r2SCAN with HSE06 band edges run on magnesium aluminium oxide spinel (Fd-3m), tungsten at an interstitial site (W_i) (remark: a lower state may be missing; the guest may have taken a host atom's site; spin-orbit coupling matters here, and is left out; less sure for a partly filled d or f shell; an unsure finite-size correction; the host's gap may be too narrow) finished: trap level E_t − E_v (+6/+5) = 0.92 eV, trap depth E_c − E_t (+6/+5) = 6.26 eV, trap level E_t − E_v (+5/+4) = 1.90 eV, trap depth E_c − E_t (+5/+4) = 5.28 eV